isolated Nb adatom on the bare TaC(100) surface by r²SCAN+rVV10 => distance to the nearest C atom (at its lowest site) 1.93 Å, height above the clean surface's outermost atom (at its lowest site) 1.83 Å, Bader charge (at its lowest site) 0.40 e, magnitude of its Hirshfeld spin moment (at its lowest site) 0.00 μB